With r2SCAN+rVV10, we obtain for the band of the Mo-Cl stretch of Cl bonded to Mo and Ru (one mode per cell) at the reacting site after the step MoO2Cl2 → MoO2Cl* + Cl* on Ru(0001), with a quarter layer of O in hcp hollows (2×2) (1.0 nm² cell) (remark: such values missed their lab check in r2SCAN+rVV10; the product may have lower forms) a harmonic vibrational frequency of 319 cm^-1.